Computed values

rev-vdW-DF2 gives C in place of one Mo atom 5.2 Å below the Mo(111) surface (C relaxes off the site) (remark: this method missed its lab check on pure metals) a substitution energy (C taken from gaseous CH4 minus 2 H2, Mo returned to solid Mo) of 3.79 eV.
r²SCAN+rVV10 on rescaled rev-vdW-DF2 geometries gives the Si-terminated tetragonal MoSi2(112) surface with one Si atom at 0.5 Å depth replaced by Ta (remark: the same calculation in rev-vdW-DF2 missed its lab check on pure metals) a substitution energy (Ta taken from solid Ta, Si returned to solid Si) of 1.25 eV and a segregation energy (from the like site 4.4 Å deep, negative if this site is favored) of -0.43 eV.